formula & space group & system & functional & remark & result \\
\hline
Mo₂W₃NbC₃ & P3m1, trigonal & neutral Cᵢ, simulation box of 36 atoms & DFT (PBEsol) & - & density of states within about 0.4 eV of the Fermi level 0.456 states/eV per atom \\
Ni₂Cu₂Ca₃As₄ & P3̄m1, trigonal & neutral V_Cu, simulation box of 33 atoms & HSE06 hybrid DFT & - & density of states within about 0.4 eV of the Fermi level 0.326 states/eV per atom \\
CuNb₂ & - & (101)-oriented film, about 8 Å thick, with silver in place of the outermost copper & DFT (PBEsol) & - & density of states within about 0.2 eV of the Fermi level 1.182 states/eV per atom \\
V₃CaSb₄ & Fmmm, orthorhombic & W_V (site 1 of 2), substituted fraction x = 1/12 & PET-OMAD-S (machine-learned potential) & - & substitution energy 1.2 eV \\
Al₅As₄Bi & I4̄, tetragonal & - & r2SCAN meta-GGA & - & hole mass (harmonic mean over directions) 0.250 m_e \\
Tl2PdBr4 & P4/mmm & neutral Br-on-Pd antisite, 28-atom cell, from the pure elements & DFT (PBEsol) & doubtful: it includes the strain energy of another functional's geometry & formation energy 1.2 eV \\
CrNbS₅ & P2₁/m, monoclinic & 2D sheet, layer count 1 & rVV10 & - & density of states within about 0.2 eV of the Fermi level 0.344 states/eV per atom; spin polarisation near the Fermi level 69.10 %; largest spin moment on one atom 2.396 μB \\
NbTiZrN₃ (110) & I4mm, tetragonal & t_film = 6.6 Å & PET-OMat-S (machine-learned potential) & - & surface energy 1.0 J/m2 \\
V₂OH₂F₂ & C2/c, monoclinic & - & HISS & - & largest spin moment on one atom 1.565 μB \\
Cu₃SrBaO₅ & Amm2, orthorhombic & - & r²SCAN-L & doubtful: it includes the strain energy of another functional's geometry & formation energy -1.6 eV/atom \\
LuLiS₂ & R3̄m, rhombohedral & N_S, substituted fraction x = 1/14 & PBEsol+D3 & doubtful: it includes the strain energy of another functional's geometry & substitution energy 2.9 eV \\
SnNiMn (110) & F4̄3m, cubic & t_film = 4.1 Å & PBEsol+SOC & doubtful: it includes the strain energy of another functional's geometry & surface energy 1.5 J/m2 \\
GdSr₂O₄ (100) & Pbam, orthorhombic & t_film = 15.3 Å & DFT (PBEsol) & - & magnetic moment 0.9 μB/atom \\
Bi₂Sb₂S₃Se₃ & Pmc2₁, orthorhombic & 2D sheet, 2 ML & r²SCAN+D3(BJ) & - & cleavage energy 0.5 J/m2 \\
ZnAg₄ (001) & C2/m, monoclinic & t_film = 9.0 Å & AM05 & - & work function 3.9 eV \\
HgCd₂Se₂Te & Cm, monoclinic & - & HISS & - & calculated band gap 1.1 eV \\